DFT results

When Mg6S4TeSe (P3) is calculated with DFT (PBE) (remark: doubtful: it includes the strain energy of another functional's geometry), the energy of mixing ΔE_mix (reference states: Mg3S2Se and Mg3S2Te, both in space group P31m) is -0.744 meV/atom.